B2 adsorbate on Ru(0001) by r2SCAN+rVV10//rev-vdW-DF2 (remark: the same calculation in rev-vdW-DF2 missed its lab check) → formation energy ΔE_f with respect to gaseous BH3 and H2 -2.63 eV
SiHN(CH3)2 adsorbed on Si-terminated TiSi(210) (axes b < c < a) by optB88-vdW//rev-vdW-DF2 (remark: the same calculation in rev-vdW-DF2 missed its lab check) → E_form using CH4, NH3, SiH4 and H2 gases as references 0.32 eV
CCCHCCF/θ-CuAl2(001) (Al-terminated) by RPBE//rev-vdW-DF2 (remark: the same calculation in rev-vdW-DF2 missed its lab check) → formation energy referenced to gas-phase CH4, HF and H2 9.06 eV
Al(N(CH3)2)2Cp adsorbed on Al-terminated γ-TiAl(110) by RPBE//rev-vdW-DF2 (remark: the same calculation in rev-vdW-DF2 missed its lab check) → formation energy E_f with respect to Al(N(CH3)2)2Cp(g) -0.76 eV, formation energy relative to Al(s), CH4(g), NH3(g) and H2(g) 10.20 eV
RhH(PF3)2/RhAl(110) with mixed Al/Rh termination by RPBE//rev-vdW-DF2 (remark: the same calculation in rev-vdW-DF2 missed its lab check) → formation energy relative to Rh(s), HF(g), PH3(g) and H2(g) -3.87 eV
W(C2H4) adsorbate on W(110) by RPBE//rev-vdW-DF2 (remark: the same calculation in rev-vdW-DF2 missed its lab check) → formation energy with W(s), CH4(g) and H2(g) as reference states 2.73 eV
SiHF/MoSi2(10-11) (hexagonal phase, Si termination) by optB88-vdW//rev-vdW-DF2 (remark: the same calculation in rev-vdW-DF2 missed its lab check) → formation energy referenced to gas-phase HF, SiH4 and H2 -1.94 eV
self-adatom on the (210) surface of face-centered cubic aluminum, bigger slab supercell, 180 atomic sites, without reconstruction by RPBE (remark: not checked against measurements; this ideal face wouldn't be stable in equilibrium) → formation energy, with the bulk as the reference state -0.02 eV
interstitial Cl in amorphous In-Ga oxide (In:Ga = 3:1), at a site where it rests at charge -1 as a chloride ion, with Cl bonded to In at 2.54 Å, In at 2.60 Å, In at 2.90 Å, Fermi level at the conduction band minimum, against ½Cl2 by r2SCAN (remark: a learned potential made the glass; not checked against measurements; one site in one model) → formation energy in charge state -1 0.11 eV
adsorbed C atom on the mixed Al–Ni termination of NiAl(110) in the presence of preadsorbed O (10.7 atoms nm⁻²), slab area 0.94 × 10⁻¹⁴ cm² per cell by rev-vdW-DF2 (remark: this method missed its lab check on clean surfaces; the surface itself rearranges) → formation energy ΔE_f with respect to gaseous CH4 and H2 2.23 eV, E_ads − E_ads(clean surface), positive if weaker 0.22 eV
CH3N(CH2)NH2 adsorbate on Ni(111) by optB88-vdW//rev-vdW-DF2 (remark: the same calculation in rev-vdW-DF2 missed its lab check) → formation energy referenced to gas-phase CH4, NH3 and H2 2.39 eV
V_N defect in the interface region of SiO2 on GaN(1-100), 1.8 Å into the GaN from interface 2, at a site bonded to 4 Ga, Fermi level at the VBM of GaN, against N2 molecules by HSE06 (remark: one site in one model; not converged with the cell's size; not checked against measurements) → defect formation energy in charge state -2 11.38 eV
SiCl2CH3* on Si-terminated TiSi2(021) (C49 phase, cell with a < c < b) by r2SCAN+rVV10//rev-vdW-DF2 (remark: the same calculation in rev-vdW-DF2 missed its lab check) → E_form using CH4, SiH4, HCl and H2 gases as references -2.46 eV
BHI adsorbate on Mo(110) by r2SCAN+rVV10//rev-vdW-DF2 (remark: the same calculation in rev-vdW-DF2 missed its lab check; some starts fell apart, so it may be short-lived) → formation energy referenced to gas-phase BH3, HI and H2 -3.50 eV
Cl-doped amorphous In-Zn-O (one Cl_O, In:Zn = 2:1), O site with original O–In bond lengths of 2.10, 2.18, 2.26 and 2.26 Å, E_F at the CBM, referenced to ½Cl2 and ½O2 by HISS (remark: a learned potential made the glass; not checked against measurements; one site in one model) → formation energy in charge state +1 1.27 eV
N-doped amorphous In-Zn-O (one N_O, In:Zn = 1:3), O site originally coordinated by three Zn (1.95, 1.98, 2.01 Å) and one In (2.22 Å), E_F at the CBM, referenced to ½N2 and ½O2 by HSE06 (remark: a learned potential made the glass; not checked against measurements, and a related check on crystals missed; a single hole may be bound too weakly; one site in one model) → formation energy in charge state 0 4.78 eV
CH3N(CH)CHCHNCH3/CoSi(100) with mixed Co/Si termination by optB88-vdW//rev-vdW-DF2 (remark: the same calculation in rev-vdW-DF2 missed its lab check) → formation energy referenced to gas-phase CH4, NH3 and H2 4.71 eV
O vacancy occupied by a single H atom in amorphous In-Sn-Zn-O (In:Sn:Zn = 3:1:2), mean over sites, Fermi level at the conduction band minimum, against ½O2 and ½H2 by DD-PBE0 (remark: a learned potential made the glass; not checked against measurements) → formation energy in charge state +1 2.91 eV
H interstitial in amorphous InGaZnO4, average over sites, Fermi energy at the conduction band bottom, with respect to ½H2 by HSE06 (remark: a learned potential made the glass; not checked against measurements) → formation energy in charge state +1 -0.69 eV, q = -1 formation energy (hydride-only data for q = -1) 1.10 eV
molecular O2 interstitial defect in amorphous GaZnO (Ga/Zn = 1/2), void-adjacent site, q = 0 geometry: triplet O2, no metal bond on one O, d(O–Zn) = 2.48 Å for the other, E_F = E_CBM, referenced to gas-phase O2 by HISS (remark: a learned potential made the glass; not checked against measurements, and a related check on crystals missed; without dispersion; one site in one model) → formation energy in charge state -1 -0.94 eV
cyclo[C(C)CCHCHCH] adsorbed on Ir(211) by r2SCAN+rVV10//rev-vdW-DF2 (remark: the same calculation in rev-vdW-DF2 missed its lab check) → formation energy ΔE_f with respect to gaseous CH4 and H2 6.18 eV
BBB adsorbed on Al/Co-terminated CoAl(110) by rev-vdW-DF2 (remark: this method missed its lab check) → formation energy ΔE_f with respect to gaseous BH3 and H2 -2.68 eV
Ir(cyclo[C(CHCH3)CHCHCHCH]) adsorbed on Al/Ir-terminated IrAl(110) by optB88-vdW//rev-vdW-DF2 (remark: the same calculation in rev-vdW-DF2 missed its lab check) → formation energy with Ir(s), CH4(g) and H2(g) as reference states 6.91 eV
amorphous indium gallium zinc oxide (In:Ga:Zn = 3:2:1 in atomic ratio) with interstitial fluorine, fluoride site in the -1 state, F bound to 2 In (2.18, 2.38 Å), E_F at the CB edge, ref. ½F2 by HISS (remark: a learned potential made the glass; not checked against measurements; one site in one model) → formation energy in charge state -1 -3.42 eV
interstitial H near the interface of Al2O3 on Al0.25Ga0.75N(0001), 1.2 Å into the amorphous Al2O3 from interface 1, the Ga face, (0001), of Al0.25Ga0.75N against Al2O3, bonded to 1 O at charge +1, bonded to 1 Al at charge -1, Fermi level at the VBM of Al0.25Ga0.75N, against H2 molecules by r2SCAN (remark: one site in one model; its depth differs with its charge; not checked against measurements) → defect formation energy in charge state -1 3.81 eV
N on O's site in amorphous In-Ga-Zn oxide (In:Ga:Zn = 2:1:3), at an O site originally bonded to Zn at 1.89 Å, In at 2.05 Å, In at 2.12 Å, Fermi level at the conduction band minimum, against ½N2 and ½O2 by HSE06 (remark: a learned potential made the glass; not checked against measurements, and a related check on crystals missed; a single hole may be bound too weakly; one site in one model) → formation energy in charge state 0 4.62 eV
an O vacancy near the interface of Hf0.5Zr0.5O2/SiO2 on Si(001), 3.7 Å into the amorphous Hf0.5Zr0.5O2 from interface 3, the second interface of SiO2 with Hf0.5Zr0.5O2, at a site bonded to 2 Hf + 1 Zr, Fermi level at the VBM of Si, against O2 molecules by HSE06 (remark: one site in one model; not checked against measurements) → defect formation energy in charge state 0 6.21 eV
Ti(N(CH3)2)Cp adsorbed on N/Ti-terminated TiN(100) by RPBE//rev-vdW-DF2 (remark: the same calculation in rev-vdW-DF2 missed its lab check) → formation energy relative to Ti(s), CH4(g), NH3(g) and H2(g) 7.71 eV
nitrogen substituting for oxygen in amorphous indium gallium zinc oxide (In:Ga:Zn = 2:3:1), at an O site with original bond lengths of 1.84 and 1.85 Å (Ga–O) and 2.16 Å (In–O), E_F at the CBM, relative to ½N2 and ½O2 by HSE06 (remark: a learned potential made the glass; not checked against measurements, and a related check on crystals missed; a single hole may be bound too weakly; one site in one model) → formation energy in charge state 0 4.63 eV
interstitial C near the interface of SiO2 on 4H-SiC(11-20), 4.7 Å into the amorphous SiO2 from interface 1, bonded to 2 O + 1 Si at charge +2, bonded to 1 O + 2 Si at charge -2, Fermi level at the VBM of 4H-SiC, against graphite by r2SCAN (remark: one site in one model; includes a wider rearrangement of the stack; not converged with the cell's size; not checked against measurements) → defect formation energy in charge state +2 2.61 eV
an interstitial O2 molecule in amorphous In-Ga oxide (In:Ga = 2:1), at a site beside a void where it rests at charge 0 as a triplet O2 molecule, with O bonded to no metal, and O bonded to no metal, Fermi level at the conduction band minimum, against O2 gas by HISS (remark: a learned potential made the glass; not checked against measurements, and a related check on crystals missed; without dispersion; one site in one model) → formation energy in charge state 0 1.15 eV, formation energy in charge state -1 0.59 eV
CH3N(CH2)NH2 adsorbed on Cu(111) by optB88-vdW//rev-vdW-DF2 (remark: the same calculation in rev-vdW-DF2 missed its lab check) → formation energy referenced to gas-phase CH4, NH3 and H2 3.23 eV